Simulation summary

ordered Ba0.5Sr0.5Al2O4 (space group P-31m)
functional: DFT-PBEsol
elastic constant C13: 55.95 GPa
elastic constant C33: 151.2 GPa
elastic constant C44: 46.97 GPa
Poisson's ratio (Hill average): 0.290
longitudinal speed of sound in a polycrystal: 6.463 km/s
transverse speed of sound in a polycrystal: 3.513 km/s

ZrRhAl2 (space group P4/mmm)
functional: DFT-PBEsol
elastic constant C13: 99.39 GPa
elastic constant C33: 216.6 GPa
elastic constant C44: 96.84 GPa
Drude plasma energy (mean over directions): 4.911 eV
Drude plasma energy (in the basal plane): 5.467 eV
Drude plasma energy (along c): 3.548 eV